Calculated properties

1. Ba2Y2Ge2O(100) slab in I4/mmm, #139, film 4.6 angstroms in thickness: DFT-PBEsol conduction band minimum below the vacuum level 2.10 eV
2. BaPdSn in P213, #198, neutral vacancy on the Pd sublattice (VPd), periodic cell with 24 atoms: DFT-r2SCAN average outward breathing displacement of the defect's nearest neighbours -0.400 angstrom, displacement d_max of the most displaced host atom 0.406 angstrom